Calculated properties

Compound; Symmetry; Case; Functional; Lowest Christoffel eigenvalue ρv² over all propagation directions at 28% shear strain [GPa]
BeTe; F-43m; under (111)[-1-12] shear, all other stress components relaxed; r²SCAN; 5.4